Simulation summary

an O vacancy with 2 N in place of 2 O beside it near the interface of amorphous Al2O3 on amorphous In3GaZn2O8, 0.4 Å into the amorphous In3GaZn2O8 from interface 1
functional: r2SCAN
remark: one site in one model; one charge is only metastable; the glass itself may hold the carrier; includes a wider rearrangement of the stack; the same calculation in HSE06 missed its lab check
transition level above valence band of amorphous In3GaZn2O8 (+1/0): 1.21 eV

defect complex of an oxygen vacancy and an added hydrogen atom near the a-HfO2/a-In3GaZn2O8 heterointerface, 0.1 Å into the a-HfO2 from interface 1
functional: TASK
remark: one site in one model; a metastable level in HSE06; the glass itself may hold the carrier; the passivant doesn't stay bonded at the defect; includes a wider rearrangement of the stack; the same calculation in HSE06 missed its lab check
transition level above valence band of amorphous In3GaZn2O8 (+2/+1): 1.58 eV